First-principles data

GGA-PBEsol run on Au₃NbSe₂Te₂ [Cmm2, No. 35] (remark: doubtful: two programs disagree under PBEsol) finished: cell volume per atom = 28.2 Å³/atom
GGA-PBEsol run on NaAuPbTe₂ [P2/c, No. 13] finished: mean clamped-ion dielectric constant = 11.89, orientationally averaged refractive index in the long-wavelength limit = 3.448
EAM (force field) run on FeAu₇ [Fm3̄m, No. 225] (remark: not the ground state) finished: cell volume per atom = 16.2 Å³/atom
LDA run on PbGe4SSe4 [R3m] (remark: doubtful: the gap is so narrow that the bands may be inverted) finished: average electron effective mass = 0.12 m₀